Simulation summary

With r2SCAN with a full core hole, we obtain for an O atom (neighbours Zn at 1.88 Å (which has 4 O), Zn at 1.90 Å (4 O), In at 2.00 Å (5 O)) in amorphous InGaZnO4 (defect-free, quenched sample 7, 1 eV broadening, energy scale calibrated to ZnO's measured peak) (remark: not checked against measurements; a learned potential made the glass) a peak cross-section of the O K-edge absorption (1st of 3 peaks) of 0.99 Mb, a peak cross-section of the O K-edge absorption (2nd of 3 peaks) of 0.57 Mb and a peak cross-section of the O K-edge absorption (3rd of 3 peaks) of 0.45 Mb.
With r2SCAN with a full core hole, we obtain for an O atom (neighbours Zn at 1.93 Å (which has 4 O), In at 2.03 Å (6 O), In at 2.25 Å (6 O)) in amorphous 5:1:6 indium-gallium-zinc oxide (defect-free, quenched sample 4, 1 eV broadening, energy scale calibrated to ZnO's measured peak) (remark: not checked against measurements; a learned potential made the glass) a peak cross-section of the O K-edge absorption (1st of 2 peaks) of 0.91 Mb and a peak cross-section of the O K-edge absorption (2nd of 2 peaks) of 0.77 Mb.
Calculations on an O atom (neighbours Zn at 1.97 Å (which has 4 O), Zn at 1.99 Å (5 O), Zn at 2.00 Å (4 O), Ga at 2.04 Å (5 O)) in amorphous 3:1:2 indium-gallium-zinc oxide (defect-free, quenched sample 2, 1 eV broadening, energy scale calibrated to ZnO's measured peak) with r2SCAN with a full core hole (remark: not checked against measurements; a learned potential made the glass) yield a peak cross-section of the O K-edge absorption (1st of 3 peaks) of 1.05 Mb, a peak cross-section of the O K-edge absorption (2nd of 3 peaks) of 0.97 Mb and a peak cross-section of the O K-edge absorption (3rd of 3 peaks) of 0.41 Mb.
With LAK with a full core hole on r2SCAN geometries, we obtain for the mean spectrum of 8 random O atoms in amorphous 1:3:6 indium-gallium-zinc oxide (defect-free, quenched sample 4, 1 eV broadening, energy scale calibrated to ZnO's measured peak) (remark: not checked against measurements; a learned potential made the glass) a peak cross-section of the O K-edge absorption (the only peak) of 0.91 Mb.
Calculations on an O atom (of a hydroxyl; neighbours Zn at 2.04 Å (which has 5 O), Zn at 2.05 Å (4 O), In at 2.14 Å (5 O); H at 0.991 Å; 0.99 Å from the defect) at interstitial H (charge +1; as a hydroxyl; nearest metals In at 2.5 Å, Zn at 2.5 Å, Zn at 2.5 Å, Zn at 2.7 Å and In at 2.8 Å) in amorphous 1:1:4 indium-gallium-zinc oxide (1 eV broadening, energy scale calibrated to ZnO's measured peak) with r2SCAN with half a core hole (remark: not checked against measurements; a learned potential made the glass; includes a lasting rearrangement of the glass) yield a peak cross-section of the O K-edge absorption (1st of 3 peaks) of 0.87 Mb, a peak cross-section of the O K-edge absorption (2nd of 3 peaks) of 1.34 Mb and a peak cross-section of the O K-edge absorption (3rd of 3 peaks) of 0.45 Mb.